DFT results

Crystal & Space group & Method & low-frequency dielectric constant \\
\hline
NbOF$_3$ & Cmcm, orthorhombic & r2SCAN and r2SCAN+rVV10 & 61.3 \\